First-principles data

[r²SCAN] wurtzite ZnO with 25% Li and 25% Sc on the cation sublattice, fully relaxed, single Zn24Li12Sc12O48 SQS, single domain (remark: not checked against measurements): stiffness tensor element c11 = 149 GPa, stiffness tensor element c12 = 97 GPa, stiffness tensor element c13 = 95 GPa, stiffness tensor element c33 = 101 GPa, stiffness tensor element c44 = 52 GPa
[HSE06] cation–anion codoped Pca2₁ ZrO2 (Ta on 3.12% of cation sites, N on 1.56% of anion sites), stress-free, one Zr31TaO63N SQS, monodomain, 1 = long axis, 3 = polarization direction with fluorite as the nonpolar reference (remark: not checked against measurements): stiffness tensor element c11 = 350 GPa, stiffness tensor element c22 = 405 GPa, stiffness tensor element c33 = 401 GPa, stiffness tensor element c23 = 131 GPa, stiffness tensor element c13 = 99 GPa, stiffness tensor element c12 = 132 GPa
[r2SCAN+rVV10] polar Pca2₁ phase of Hf0.5Zr0.5O2 with 6.25 cat.% Si, (111) film, -2% biaxial strain, Hf15Zr15Si2O64 SQS cell, single domain, axis 1 = long axis, axis 3 ∥ P (fluorite reference) (remark: not checked against measurements): stiffness tensor element c11 = 339 GPa, stiffness tensor element c22 = 401 GPa, stiffness tensor element c33 = 392 GPa, stiffness tensor element c23 = 146 GPa, stiffness tensor element c13 = 113 GPa, stiffness tensor element c12 = 148 GPa
[PBEsol] wurtzite AlN with 6.25% Zn and 2.08% Mo on the cation sublattice, fully relaxed, single Al44Zn3MoN48 SQS, single domain (remark: not checked against measurements): stiffness tensor element c11 = 359 GPa, stiffness tensor element c12 = 135 GPa, stiffness tensor element c13 = 107 GPa, stiffness tensor element c33 = 322 GPa, stiffness tensor element c44 = 102 GPa
[r²SCAN] scandium-doped wurtzite GaN (16.7% of cation sites), (0001) thin film under -3% biaxial strain, one quasirandom Ga40Sc8N48 supercell, monodomain state (remark: not checked against measurements): stiffness tensor element c11 = 353 GPa, stiffness tensor element c12 = 169 GPa, stiffness tensor element c13 = 125 GPa, stiffness tensor element c33 = 378 GPa, stiffness tensor element c44 = 73 GPa
[LDA] gallium-doped wurtzite Al0.67Sc0.33N (16.7% of cation sites), (0001) thin film under 0% biaxial strain, one quasirandom Al24Sc16Ga8N48 supercell, monodomain state (remark: not checked against measurements): stiffness tensor element c11 = 305 GPa, stiffness tensor element c12 = 157 GPa, stiffness tensor element c13 = 138 GPa, stiffness tensor element c33 = 200 GPa, stiffness tensor element c44 = 94 GPa
[LDA] ZrO2:Sc (Pca2₁, 6.25% cation-site substitution, 1.56% of O sites vacant for charge balance), (001) film, +2% biaxial strain, Zr30Sc2O63 SQS cell, single domain, axis 1 = long axis, axis 3 ∥ P (fluorite reference) (remark: not checked against measurements): stiffness tensor element c11 = 305 GPa, stiffness tensor element c22 = 361 GPa, stiffness tensor element c33 = 341 GPa, stiffness tensor element c23 = 115 GPa, stiffness tensor element c13 = 97 GPa, stiffness tensor element c12 = 105 GPa
[HSE06] boron-doped wurtzite Ga0.75Sc0.25N (16.7% of cation sites), fully relaxed, single Ga28Sc12B8N48 SQS, single domain (remark: not checked against measurements): stiffness tensor element c11 = 311 GPa, stiffness tensor element c12 = 145 GPa, stiffness tensor element c13 = 126 GPa, stiffness tensor element c33 = 275 GPa, stiffness tensor element c44 = 88 GPa